First-principles data

crystal	symmetry	functional	result
CsC6	P63/mmc	DFT-r2SCAN	DOS at the Fermi level 0.22 per eV per atom
ordered Cs0.5Li0.5NdSe2	Cmcm	r²SCAN+rVV10	V/N 30 Å^3/atom
CaCuSn2	Cmcm	DFT-r2SCAN	magnitude of the Cu quadrupole coupling constant 8.02 MHz; Cu NQR frequency ν_NQR (highest line) 4.06 MHz
NiZr6N3	P21/m	DFT-r2SCAN	mean atoms-in-molecules (AIM) charge on Ni -1.84 e; mean atoms-in-molecules (AIM) charge on Zr 1.27 e; mean atoms-in-molecules (AIM) charge on N -1.94 e
CaPt2SnSb	P21/m	DFT-r2SCAN	Ca-site Vzz 1.42 ×10²¹ V/m²; asymmetry parameter η of the Ca EFG tensor 0.93; magnitude of the Ca quadrupole coupling constant 1.40 MHz; Ca NQR frequency ν_NQR (highest line) 0.273 MHz; Sn-site Vzz -9.23 ×10²¹ V/m²; asymmetry parameter η of the Sn EFG tensor 0.18
La3Rh7P4	C2/m	DFT-r2SCAN	V/N 17 Å^3/atom
MgVP2O7	C2	DFT-HSE06	computed energy gap 4.2 eV
La2Rh5ZnB2	P4/mbm	DFT-r2SCAN	number of electrons in occupied 3d states per Zn atom 10; EF-referenced center of mass of the occupied Zn 3d partial DOS -6.83 eV; number of electrons in occupied 2p states per B atom 2.3; EF-referenced center of mass of the occupied B 2p partial DOS -3.96 eV
La5Ir2Sn2	Cmce	DFT-r2SCAN	density of states at the Fermi level with spin-orbit coupling 0.77 per eV per atom
Zr3Bi	I-4	DFT-r2SCAN	DOS at the Fermi level 0.59 per eV per atom
LuCrO4Cl	C2/m	r²SCAN shifted to the HSE06 gap	refractive index nb at 589 nm 2.15; refractive index (589 nm, 15° from c) 2.29; refractive index at 589 nm in a direction 31° from the a axis 2.36
InSnVF6	P1	r²SCAN+U+rVV10	number of electrons in occupied 5p states per Sn atom 0.8; normalized first moment of the occupied Sn 5p projected density of states about the VBM -4.49 eV; number of electrons in occupied 3d states per V atom 2.9; normalized first moment of the occupied V 3d projected density of states about the VBM -2.48 eV; number of electrons in occupied 2p states per F atom 5.6; normalized first moment of the occupied F 2p projected density of states about the VBM -4.99 eV
holmium oxysulfate (Ho2O2(SO4))	C2/c	r²SCAN shifted to the HSE06 gap	refractive index n at 589 nm for polarisation normal to (100) 1.83; n (E ∥ c, λ = 589 nm) 1.88; refractive index nb at 589 nm 1.89
KSc2InS4	P-6m2	DFT-r2SCAN	number of electrons in occupied 3p states per K atom 6.0; normalized first moment of the occupied K 3p projected density of states about the VBM -14.08 eV; number of electrons in occupied 3d states per Sc atom 1.6; number of electrons in occupied 5s states per In atom 1.8; normalized first moment of the occupied In 5s projected density of states about the VBM -3.02 eV; number of electrons in occupied 5p states per In atom 1.0
Nb5Cu4Si4	I4/m	DFT-r2SCAN	imaginary dielectric function ε2 (interband only) at 3 eV 16; imaginary dielectric function ε2 (interband only) at 5 eV 11
Ba6N3ClF2	P-3m1	DFT-HSE06	computed minimum direct band gap 1.85 eV; computed electronic band gap Eg with SOC included 1.84 eV
Y2Al	Cmcm	DFT-r2SCAN	Y–Al nearest-neighbor distance 3.08 Å
Y2Ni3AgSn4	P-4m2	DFT-r2SCAN	Ni–Sn nearest-neighbor distance 2.45 Å; Ag–Sn nearest-neighbor distance 2.65 Å; Y–Sn nearest-neighbor distance 3.29 Å
VNi12Ge3	P4/mmm	DFT-r2SCAN	imaginary dielectric function ε2 (interband only) at 0.5 eV 43; imaginary dielectric function ε2 (interband only) at 0.75 eV 58; imaginary dielectric function ε2 (interband only) at 1 eV 63; imaginary dielectric function ε2 (interband only) at 1.25 eV 67; imaginary dielectric function ε2 (interband only) at 1.5 eV 57; imaginary dielectric function ε2 (interband only) at 2 eV 30
ordered SrSe0.5S0.5	P4/mmm	r²SCAN+rVV10	ab-plane effective electron mass 0.40 mₑ; me*[001] 0.43 mₑ
poitevinite (CuSO4·H2O)	-	DFT-r2SCAN	DOS effective mass md* of the conduction band 17 mₑ; effective density of states at the conduction band edge at 300 K 1.7e+21 cm⁻³; energy separation to the next conduction band of the same spin 0.07 eV; mh* 22 mₑ; hole density-of-states effective mass 13 mₑ; VB effective density of states at 300 K 1.2e+21 cm⁻³
Cu5GaSi	Cmcm	DFT-r2SCAN	Cu–Ga nearest-neighbor distance 2.34 Å; Cu–Si nearest-neighbor distance 2.37 Å
Na3Ca(CO3)(PO4)	P21/m	DFT-r2SCAN	V/N 13 Å^3/atom
Ba4YCuW2O12	P4/mmm	DFT-r2SCAN	mean atoms-in-molecules (AIM) charge on Ba 1.61 e; mean atoms-in-molecules (AIM) charge on Y 2.21 e; mean atoms-in-molecules (AIM) charge on Cu 0.85 e; mean atoms-in-molecules (AIM) charge on W 3.08 e; mean atoms-in-molecules (AIM) charge on O -1.30 e